WRh [P4/mmm, no. 123] was studied in PBEsol, where its atomic volume equals 14 A^3/atom.
AgZnAsO4 [I-4] was studied in PBEsol, where its calculated lowest direct bandgap equals 1.331 eV.
The (1 0 0) surface plane of Zn₂CdTe₃ [Cmc2₁, no. 36] (13.1 Å thick layer) was studied in HSE06, where its E_surf equals 0.2 J/m².
Within optB88-vdW, Na_{Hf} (site 3 of 3) in Hf₅Ti₂C₇ [P1̄, no. 2] (1 out of 10) is found to have a density of states within about 0.4 eV of the Fermi energy of 0.274 states/eV per atom.
Within r²SCAN, Te_{W} in WPbO₄ [P2₁3, no. 198] (1 out of 4) is found to have a unit cell dimension a of 7.394 Å, an average distance from the dopant site to its 4 nearest neighbors of 1.824 Å and a volumetric strain based on volume per atom of 0.458 %.
Within r2SCAN+rVV10, Br_{S} in 2H-niobium disulphide (dopant: Br, 2.78%) (remark: doubtful: the cells may differ in a second way, such as a distortion that only some of them made, so their differences needn't come from the stated change) is found to have a density of states within about 0.4 eV of the Fermi energy of 0.600 states/eV per atom.
Within r2SCAN+rVV10, Ta substituting for Sc in thortveitite (Sc2Si2O7) [C2/m] (1 in 6) is found to have a total spin moment per cell of 2 μ_B and a maximum local spin moment of 0.973 μ_B.
Within LDA, the (100) surface of Fe2PtNi [I4/mmm] (7.3 Å film) (remark: doubtful: it includes the strain energy of another functional's geometry) is found to have an E_surf of 2.9 J/m².
Within r²SCAN, a nanosheet of TaMoS₄ [Pmma, no. 51] (1L) is found to have an electron work function of 6.1 eV.
Within HSE06+SOC, CsPdCl₃ [Ibam, no. 72] is found to have a calculated maximum gap around the Fermi energy of 3.152 eV and a calculated HOMO-LUMO gap of 3.152 eV.
Va_{Li}⁰ (next to 5 Li, 4 N and 1 V) in Li₇VN₄ (lithium nitridovanadate) [P4₂/nmc, no. 137] (cell size N_atoms = 48) was studied in HSE06, where its calculated maximum gap around the Fermi energy equals 2.836 eV, its calculated HOMO-LUMO gap equals 0.436 eV, its total spin moment per cell equals 1 μ_B and its maximum local spin moment equals 0.347 μ_B.
Within r²SCAN, Pb substituting for Ge in Fe3Ge [Pm-3m] (1 in 8) is found to have a unit cell dimension a of 3.697 Å, an average distance from the dopant site to its 12 nearest neighbors of 2.688 Å and a volumetric strain based on volume per atom of 2.552 %.